[PBE0-D3(BJ)//ωB97X-D3(BJ)] gaseous SF4Br, name: bromotetrafluorosulfur (remark: not checked against measurements; a species has a lower, rearranged form; the neutral has a lower form; this method's vertical and adiabatic electronic energies are in an impossible order, so at least one is poor): adiabatic electron affinity = 4.69 eV